Computed values

With PBE, we obtain for HfSnCl8 (P2, monoclinic) ([100] axis strained uniaxially by -4.5%) (remark: doubtful) an effective mass of electrons of 3.62 mₑ. With WC, we obtain for a sheet of PbS an effective mass of electrons of 0.14 mₑ. Calculations on NaLi7O4 (Cm, monoclinic) (biaxial ε_∥ = +1%, (010) plane) with PBEsol yield an effective mass of electrons of 0.65 mₑ. With GFN1-xTB (tight binding), we obtain for SnSi6C7 (R3m, rhombohedral) (-2.25% strain along the [0001] axis, no transverse cell relaxation) an effective mass of electrons of 0.60 mₑ.